DFT results

With transition-state theory on rev-vdW-DF2//r2SCAN+rVV10, we obtain for the reaction Ru(tmm)(CO)3 → Ru(tmm)(CO)2* + CO (Ru(tmm)(CO)3 = tricarbonyl(trimethylenemethane)ruthenium) at a full inhibitor layer of butylphosphonic acid (bound by BuPO3H2 + OH* → PC4H10O3* + H2O; 5.4 per nm²), less one molecule per cell, on OH-terminated amorphous Al₂O₃ (7.2 OH nm⁻²) (1.11 nm² cell, gas at 10 Pa) (remark: not checked against measurements; a structure isn't fully relaxed; from a constrained structure, not a true saddle; one patch of a glass that a learned potential made; other bonds change too; the final products' energy is unknown; the reference layer relaxed to a lower form; the slab has a lower form; with estimated vibrations) a common logarithm of the net per-site reaction rate in s⁻¹ at 150 °C, competition from other reactions ignored of -72.4, a common logarithm of the net per-site reaction rate in s⁻¹ at 250 °C, competition from other reactions ignored of -58.6 and a common logarithm of the net per-site reaction rate in s⁻¹ at 350 °C, competition from other reactions ignored of -49.2.
Calculations on the reaction N-H* + HfCpCl3 → N-Hf(C5H5)Cl2* + HCl (HfCpCl3 = trichloro(cyclopentadienyl)hafnium) at a full inhibitor layer of acetic acid (bound by AcOH + NH2* → C2H3O2* + NH3; 4.3 per nm²), less one molecule per cell, on amorphous Si₃N₄ with 4.3 NH₂ and 4.3 NH per 100 Å² of surface (1.16 nm² cell, gas at 10 Pa) with transition-state theory on HSE06-D3(BJ)//r2SCAN+rVV10 (remark: not checked against measurements; its edge-sharing tetrahedra may be unusually reactive; one patch of a glass that a learned potential made; the slab has a lower form; with estimated vibrations) yield a common logarithm of the net per-site reaction rate in s⁻¹ at 150 °C, competition from other reactions ignored of -9.3, a common logarithm of the net per-site reaction rate in s⁻¹ at 250 °C, competition from other reactions ignored of -5.8 and a common logarithm of the net per-site reaction rate in s⁻¹ at 350 °C, competition from other reactions ignored of -5.3.
With transition-state theory on rev-vdW-DF2//r2SCAN+rVV10, we obtain for the reaction O-H* + MoF6 → O-MoF5* + HF on methylated amorphous SiO₂ with 2.8 × 10¹⁴ Si-CH₃/cm² and 1.4 × 10¹⁴ OH/cm² (SiOCH model) (1.45 nm² cell, gas at 10 Pa) (remark: this method missed its lab check on sticking probabilities; one patch of a glass that a learned potential made; the slab may have a lower form) a common logarithm of the net per-site reaction rate in s⁻¹ at 150 °C, competition from other reactions ignored of -6.5, a common logarithm of the net per-site reaction rate in s⁻¹ at 250 °C, competition from other reactions ignored of -5.4, a common logarithm of the net per-site reaction rate in s⁻¹ at 350 °C, competition from other reactions ignored of -4.6 and a common logarithm of the net per-site reaction rate in s⁻¹ at 450 °C, competition from other reactions ignored of -4.0.
With transition-state theory on r2SCAN+rVV10, we obtain for the reaction Et2S → C4H9S* + H* (by C-H scission; Et2S = diethyl sulfide) on bare W(110) (1.13 nm² cell, gas at 10 Pa) (remark: this method missed its lab check on sticking probabilities) a common logarithm of the net per-site reaction rate in s⁻¹ at 150 °C, competition from other reactions ignored of 4.4, a common logarithm of the net per-site reaction rate in s⁻¹ at 250 °C, competition from other reactions ignored of 4.4, a common logarithm of the net per-site reaction rate in s⁻¹ at 350 °C, competition from other reactions ignored of 4.3 and a common logarithm of the net per-site reaction rate in s⁻¹ at 450 °C, competition from other reactions ignored of 4.3.
With transition-state theory on r2SCAN+rVV10, we obtain for the reaction Hf(NMe2)4 → Hf(NMe2)3* + NMe2* (Hf(NMe2)4 = tetrakis(dimethylamido)hafnium) at a full inhibitor layer of hexanethiol (bound by HexSH → C6H13S* + ½ H2; 5.7 per nm²) on clean (0001) facet of Ru (1.57 nm² cell, gas at 10 Pa) (remark: not checked against measurements; from a constrained structure, not a true saddle; the final products' energy is unknown; the inhibitors move aside, over an unknown barrier; with estimated vibrations) a common logarithm of the net per-site reaction rate in s⁻¹ at 150 °C, competition from other reactions ignored of -97.7, a common logarithm of the net per-site reaction rate in s⁻¹ at 250 °C, competition from other reactions ignored of -80.4 and a common logarithm of the net per-site reaction rate in s⁻¹ at 350 °C, competition from other reactions ignored of -68.5.
With transition-state theory on rev-vdW-DF2//r2SCAN+rVV10, we obtain for the reaction [C2H6N]* + HfCl4 → Cl* + [C2H6N]HfCl3 at a full inhibitor layer of (dimethylamino)trimethylsilane (bound by SiMe3(NMe2) → SiC3H9* + C2H6N*; 1.3 per nm²) on bare C54-TiSi2(001) (1.57 nm² cell, gas at 10 Pa) (remark: not checked against measurements; from a constrained structure, not a true saddle; the slab has a lower form; the top may be a constrained point on the way into the layer; with estimated vibrations) a common logarithm of the net per-site reaction rate in s⁻¹ at 150 °C, competition from other reactions ignored of 2.3, a common logarithm of the net per-site reaction rate in s⁻¹ at 250 °C, competition from other reactions ignored of 3.6 and a common logarithm of the net per-site reaction rate in s⁻¹ at 350 °C, competition from other reactions ignored of 3.1.
With transition-state theory on ωB97M-V//r2SCAN+rVV10, we obtain for the reaction O-H* + Hf(MeCp)2Me2 → O-Hf(MeCp)Me2* + MeCpH (Hf(MeCp)2Me2 = dimethylbis(methylcyclopentadienyl)hafnium) on OH-terminated amorphous HfO₂ (6.7 OH nm⁻²) (1.19 nm² cell, gas at 10 Pa) (remark: r2SCAN+rVV10 missed its lab check on sticking probabilities; a lower path may exist; crowded by its periodic images; one patch of a glass that a learned potential made; with estimated vibrations) a common logarithm of the net per-site reaction rate in s⁻¹ at 150 °C, competition from other reactions ignored of -7.2, a common logarithm of the net per-site reaction rate in s⁻¹ at 250 °C, competition from other reactions ignored of -4.0, a common logarithm of the net per-site reaction rate in s⁻¹ at 350 °C, competition from other reactions ignored of -3.5 and a common logarithm of the net per-site reaction rate in s⁻¹ at 450 °C, competition from other reactions ignored of -3.4.
With transition-state theory on r2SCAN+rVV10, we obtain for the reaction O-H* + MoO2Br2 → O-MoO2Br* + HBr on TiN(111) + 1 ML O (next-layer N sites) + 1/3 ML H (on O) (0.93 nm² cell, gas at 10 Pa) (remark: this method missed its lab check on sticking probabilities; a structure isn't fully relaxed; crowded by its periodic images; the adsorbed molecule is an ion; the path was followed in a higher electronic state) a common logarithm of the net per-site reaction rate in s⁻¹ at 150 °C, competition from other reactions ignored of 0.7, a common logarithm of the net per-site reaction rate in s⁻¹ at 250 °C, competition from other reactions ignored of 1.6, a common logarithm of the net per-site reaction rate in s⁻¹ at 350 °C, competition from other reactions ignored of 1.2 and a common logarithm of the net per-site reaction rate in s⁻¹ at 450 °C, competition from other reactions ignored of 0.9.
With transition-state theory on rev-vdW-DF2//r2SCAN+rVV10, we obtain for the reaction OH* + BuSH → SBu* + H2O (BuSH = butanethiol) on Si(100)-(2×1), with one OH and one H on each dimer, and every OH on the same side of the row (1.18 nm² cell, gas at 10 Pa) (remark: this method missed its lab check on sticking probabilities) a common logarithm of the net per-site reaction rate in s⁻¹ at 150 °C, competition from other reactions ignored of -7.0, a common logarithm of the net per-site reaction rate in s⁻¹ at 250 °C, competition from other reactions ignored of -6.0, a common logarithm of the net per-site reaction rate in s⁻¹ at 350 °C, competition from other reactions ignored of -5.3 and a common logarithm of the net per-site reaction rate in s⁻¹ at 450 °C, competition from other reactions ignored of -4.8.
Calculations on the reaction SiMe3(NMe2) → SiC4H12N* + CH3* (SiMe3(NMe2) = (dimethylamino)trimethylsilane) on clean (110) facet of Mo (1.12 nm² cell, gas at 10 Pa) with transition-state theory on rev-vdW-DF2//r2SCAN+rVV10 (remark: this method missed its lab check on sticking probabilities; the product can fall back, so it assumes a further step that takes 1 s; with estimated vibrations) yield a common logarithm of the net per-site reaction rate in s⁻¹ at 150 °C, competition from other reactions ignored of 3.9, a common logarithm of the net per-site reaction rate in s⁻¹ at 250 °C, competition from other reactions ignored of 2.6, a common logarithm of the net per-site reaction rate in s⁻¹ at 350 °C, competition from other reactions ignored of 0.7 and a common logarithm of the net per-site reaction rate in s⁻¹ at 450 °C, competition from other reactions ignored of -1.6.